Simulation summary

DFT-PBEsol gives the (11-20) face of Ag3Pd (space group P-6m2) (4.2 Å thick film) (remark: doubtful) a DOS within ~0.2 eV of EF of 0.535 states/eV per atom.
DFT (LDA) gives the (0001) surface of alpha-quartz SiO2 (space group P3221) (7.4 Å film) an electron affinity χ of 5.3 eV. When SiO2 (phase not stated) is measured, the electron affinity is 0.9 eV.
DFT (r2SCAN) gives the (100) face of D022-Ga3Ti (space group I4/mmm) (7.6 Å thick film) an electron work function of 4.5 eV.
SevenNet-0 (machine-learned potential) predicts that Cu4SiGeO8 (space group I-4m2) has a volume per atom of 11 Å³ per atom.